Simulation summary

Compound & System & Functional & Remark & Result \\
\hline
amorphous InGaZnO_x (In/Ga/Zn molar ratio 1/3/2) & Ga atom (bonded to 4 O; 3.97 Å from the defect) at interstitial H (charge -1; as H on metal; nearest metals Zn at 1.6 Å, Ga at 2.2 Å, Zn at 2.7 Å, Ga at 2.9 Å and In at 3.0 Å) & HSE06 on r²SCAN geometries & such values missed their lab check; a learned potential made the glass; usually not the lowest form at this charge & ⁷¹Ga quadrupolar coupling constant C_Q -21.5 MHz \\
amorphous InGaZnO_x (In/Ga/Zn molar ratio 4/1/1) & Ga atom (bonded to 4 O; to 5 O without the defect; 3.37 Å from the defect) at an O vacancy (charge +2; the missing O was bonded to 3 In and 1 Ga; nearest metals Ga at 1.6 Å, In at 2.1 Å, In at 2.5 Å, In at 2.8 Å and In at 3.3 Å) & HSE06 on r²SCAN geometries & such values missed their lab check; a learned potential made the glass & ⁷¹Ga quadrupolar coupling constant C_Q 24.4 MHz \\
amorphous indium-gallium oxide (1:1 In:Ga) & Ga atom (bonded to 4 O; 3.77 Å from the defect) at interstitial H (charge -1; as a hydroxyl; nearest metals Ga at 2.3 Å, In at 2.5 Å, In at 2.8 Å, In at 3.1 Å and In at 3.4 Å) & DFT-r2SCAN & such values missed their lab check; a learned potential made the glass; metals trap two of the electrons, and in HSE06 such forms are almost never as stable as charge +1; includes a lasting rearrangement of the glass & ⁷¹Ga quadrupolar coupling constant C_Q 19.7 MHz; EFG asymmetry parameter η 0.23 \\
InGaZnO$_{4}$ (amorphous) & Ga atom (bonded to 4 O at 1.82 to 1.91 Å), undefected host, quenched structure no. 2 & r²SCAN with semicore states & such values missed their lab check; a learned potential made the glass; the sign means little, as η is near 1 & ⁷¹Ga quadrupolar coupling constant C_Q 9.9 MHz \\
amorphous InGaZnO_x (In/Ga/Zn molar ratio 1/2/1) & Ga atom (bonded to 4 O; 3.01 Å from the defect) at interstitial H (charge -1; as H on metal; nearest metals Ga at 1.5 Å, Ga at 2.7 Å, In at 2.8 Å, Ga at 3.0 Å and Ga at 3.0 Å) & LAK on r²SCAN geometries & such values missed their lab check; a learned potential made the glass; usually not the lowest form at this charge; includes a lasting rearrangement of the glass & ⁷¹Ga quadrupolar coupling constant C_Q -10.8 MHz \\
amorphous InGaZnO_x (In/Ga/Zn molar ratio 2/1/1) & Ga atom (bonded to 4 O; 3.50 Å from the defect) at an O vacancy holding one H (charge -1; as H on metal; the missing O was bonded to 1 In, 1 Ga and 2 Zn; nearest metals In at 1.8 Å, Zn at 2.0 Å, Zn at 2.3 Å, Ga at 2.7 Å and Ga at 3.5 Å) & LAK on r²SCAN geometries & such values missed their lab check; a learned potential made the glass; it may ionize in a larger cell; metals trap two of the electrons, and in HSE06 such forms are almost never as stable as charge +1 & ⁷¹Ga quadrupolar coupling constant C_Q 23.7 MHz \\
Ga$_{2}$O$_{3}$ (amorphous) & Ga atom (bonded to 4 O; 3.50 Å from the defect) at an O vacancy holding one H (charge +1; as H on metal; the missing O was bonded to 3 Ga; nearest metals Ga at 1.7 Å, Ga at 2.5 Å, Ga at 2.6 Å, Ga at 3.6 Å and Ga at 3.6 Å) & HSE06 on r²SCAN geometries & such values missed their lab check; a learned potential made the glass; includes a lasting rearrangement of the glass & ⁷¹Ga quadrupolar coupling constant C_Q -37.8 MHz \\
amorphous gallium-zinc oxide (1:1 Ga:Zn) & Ga atom (bonded to 4 O at 1.79 to 1.89 Å), undefected host, quenched structure no. 1 & DFT-r2SCAN & such values missed their lab check; a learned potential made the glass; the sign means little, as η is near 1 & ⁷¹Ga quadrupolar coupling constant C_Q -19.3 MHz; EFG asymmetry parameter η 0.98 \\
amorphous In-Ga-Zn oxide (In:Ga:Zn = 1:1:2) & Ga atom (bonded to 4 O; 3.69 Å from the defect) at an O vacancy (charge +2; the missing O was bonded to 1 In, 1 Ga and 2 Zn; nearest metals Zn at 2.4 Å, In at 2.4 Å, Zn at 2.6 Å, Ga at 2.8 Å and Ga at 3.6 Å) & HSE06 on r²SCAN geometries & such values missed their lab check; a learned potential made the glass; includes a lasting rearrangement of the glass & ⁷¹Ga quadrupolar coupling constant C_Q -22.4 MHz \\
amorphous indium-gallium oxide (1:2 In:Ga) & Ga atom (bonded to 6 O at 1.92 to 2.14 Å), undefected host, quenched structure no. 1 & DFT-r2SCAN & such values missed their lab check; a learned potential made the glass & ⁷¹Ga quadrupolar coupling constant C_Q -14.0 MHz; EFG asymmetry parameter η 0.50 \\
amorphous gallium-zinc oxide (5:1 Ga:Zn) & Ga atom (bonded to 5 O at 1.88 to 2.12 Å), undefected host, quenched structure no. 2 & DFT-r2SCAN & such values missed their lab check; a learned potential made the glass & ⁷¹Ga quadrupolar coupling constant C_Q 11.0 MHz; EFG asymmetry parameter η 0.84 \\
amorphous InGaZnO_x (In/Ga/Zn molar ratio 2/3/1) & Ga atom (neighbours O at 1.84, 1.86, 1.87, 1.88 and 2.14 Å; nearest metal Zn at 3.05 Å; 2.36 Å from the defect) at interstitial H (charge +1; as a hydroxyl; nearest metals Ga at 2.4 Å, In at 2.4 Å, Zn at 2.5 Å, Ga at 2.6 Å and Ga at 2.9 Å) & DFT-r2SCAN & such values missed their lab check; a learned potential made the glass & ⁷¹Ga quadrupolar coupling constant C_Q -8.1 MHz; EFG asymmetry parameter η 0.58 \\
amorphous indium-gallium oxide (1:5 In:Ga) & Ga atom (bonded to 4 O; 3.94 Å from the defect) at interstitial H (charge -1; as H on metal; nearest metals Ga at 1.6 Å, In at 2.5 Å, Ga at 3.0 Å, Ga at 3.2 Å and Ga at 3.5 Å) & HSE06 on r²SCAN geometries & such values missed their lab check; a learned potential made the glass; usually not the lowest form at this charge; the sign means little, as η is near 1 & ⁷¹Ga quadrupolar coupling constant C_Q 15.0 MHz \\
amorphous gallium-zinc oxide (2:1 Ga:Zn) & Ga atom (neighbours O at 1.85, 1.93, 2.02 and 2.03 Å; H at 1.61 Å; nearest metal Ga at 2.72 Å; 1.61 Å from the defect) at an O vacancy holding one H (charge +1; as H on metal; the missing O was bonded to 3 Ga; nearest metals Ga at 1.9 Å, Ga at 2.4 Å, Ga at 2.6 Å, Ga at 3.0 Å and Zn at 3.3 Å) & DFT-r2SCAN & such values missed their lab check; a learned potential made the glass; includes a lasting rearrangement of the glass; the sign means little, as η is near 1 & ⁷¹Ga quadrupolar coupling constant C_Q 14.2 MHz; EFG asymmetry parameter η 0.94 \\
amorphous InGaZnO_x (In/Ga/Zn molar ratio 3/1/1) & Ga atom (bonded to 5 O at 1.82 to 2.12 Å), undefected host, quenched structure no. 1 & DFT-r2SCAN & such values missed their lab check; a learned potential made the glass & ⁷¹Ga quadrupolar coupling constant C_Q 21.5 MHz; EFG asymmetry parameter η 0.31 \\
amorphous InGaZnO_x (In/Ga/Zn molar ratio 1/4/1) & Ga atom (bonded to 4 O; 2.42 Å from the defect) (the higher in coupling of 2 such) at interstitial H (charge -1; as a hydroxyl; nearest metals Ga at 2.4 Å, Ga at 2.4 Å, Ga at 2.4 Å, Ga at 2.5 Å and Ga at 2.8 Å) & DFT-r2SCAN & such values missed their lab check; a learned potential made the glass; it may ionize in a larger cell; metals trap two of the electrons, and in HSE06 such forms are almost never as stable as charge +1 & ⁷¹Ga quadrupolar coupling constant C_Q 6.2 MHz; EFG asymmetry parameter η 0.11 \\